Calculated properties

Within DFT (PBEsol), Zr2InMg [P4/mmm] is found to have a ΔE_f of -0.15 eV/atom. Within r2SCAN meta-GGA, Cu3AlS4 [I-42m] (+1.5% uniaxial strain along [001]) is found to have a ⟨ε_⊥⟩ of -0.624 %. Within DFT (PBEsol), Nb3Mo3RuRh [Pmm2] is found to have a volume per atom of 15.8 Å³ per atom. CaMg2La [Fm-3m] was studied in HISS, where its calculated E_g equals 0.00 eV. Experiment gives NiS (α) a formation enthalpy of -82 kJ/mol. NiS [Fm-3m] was studied in DFT (PBEsol) (remark: doubtful), where its ΔE_f equals -0.32 eV/atom. ZnPtSb [F-43m] was studied in rSCAN, where its volume per atom equals 19.8 Å³ per atom. LaCr2Si2C [P4/mmm] (uniaxially strained by -1% along [001]) was studied in HSE06 hybrid DFT, where its volume per atom equals 14.1 Å³ per atom. Cu2Al [Cmmm] was studied in r2SCAN meta-GGA, where its calculated E_g equals 0.00 eV.